According to PBEsol on r2SCAN geometries, the model's only W atom bonded to ten W and two Hf in the electrode in a stack of metal-insulator-metal structure with W(110) electrodes and an amorphous HfO$_{2}$ dielectric (remark: atoms' shifts narrowly missed their lab check; one small model of the interface; the stack has a lower, rebuilt form) has a W 4f XPS chemical shift in the initial-state picture, measured from the mean line position inside the electrode of -0.29 eV.